Computed values

ordered Al₀.₅Ga₀.₅Se (Cm); r²SCAN+D3(BJ) (remark: doubtful); electron band mass: 0.44 m₀
rhombohedral perovskite LaAlO₃, substitutional vanadium impurity at the La site, 1 out of 8; PBEsol+SOC; net spin magnetization integrated over the cell: 1.998 Bohr magnetons; largest local spin magnetic moment μ_spin: 1.814 Bohr magnetons; maximum absolute site-resolved orbital moment m_orb: 0.029 Bohr magnetons
CrAl intermetallic (Imma), (1 1 0) slab, t_film = 6.1 Å; MACE-MPA-0 (machine-learned potential); surface energy: 1.99 J/m^2
chromium nickel germanide (CrNiGe) (Cmcm), neutral Ni-site vacancy (V_Ni), 24-atom simulation cell; HSE06; density of states within about 0.4 eV of the Fermi energy: 0.292 states/eV per atom; net spin magnetization integrated over the cell: 0.000 Bohr magnetons; largest local spin magnetic moment μ_spin: 3.430 Bohr magnetons
ordered GeS₀.₂₅Se₀.₇₅ (Pc), substitutional Sb impurity at the Se site (Sb_Se) (site 2 of 3), 1 out of 12; HSE06 (remark: doubtful: it includes the strain energy of another functional's geometry); substitution energy E_sub: 1.76 eV
ScHfRhCo intermetallic (F4̄3m); r²SCAN+SOC; magnetization M: 0.26 Bohr magnetons per atom
Ca₄PtAu intermetallic, (001) surface slab, ca. 11 Å thick, in the ordered crystal's own setting, outermost Ca sites occupied by Sr; r2SCAN; theoretical electronic band gap: 0.00 eV
InHS (P1̄), neutral H-site vacancy (V_H), 24-atom cell, chemical potentials of the pure elements; r²SCAN+D3(BJ) (remark: doubtful: it includes the strain energy of another functional's geometry); ΔE_f: 2.23 eV
niobium sulfide (Nb₃S₄) (P6₃/m), substitutional Br impurity at the S site (Br_S) (6-fold site), 1 out of 16; MS-B86bl; density of states within about 0.4 eV of the Fermi energy: 0.407 states/eV per atom
MgSc3Ni2 (P4/mmm), (110) surface, 4.4 Å film; r2SCAN; density of states within about 0.2 eV of the Fermi energy: 0.854 states/eV per atom
ZnSnPSb (I212121), C substituting for P, 1 in 8; PBEsol; theoretical energy separation between the highest filled and lowest empty states: 0.000 eV
Ni₆CuAl₅ intermetallic (C2/m), substitutional Fe impurity at the Ni site (Fe_Ni) (next to 7 Al, 1 Cu and 6 Ni), 1 out of 12; r2SCAN; substitution energy E_sub: 1.18 eV